Simulation summary

| Crystal | System | Theory | Remark | Single stable charge state over the full range of E_F in the Ge gap [e] |
|---|---|---|---|---|
| H_i in the interfacial region of GeO2 on Ge(111) | depth of 1.5 Å in amorphous GeO2 from interface 1, 1 O neighbor(s) in charge state +1, 1 O neighbor(s) in charge state -1 | r2SCAN | one site in one model; shallow levels aren't counted | 1 |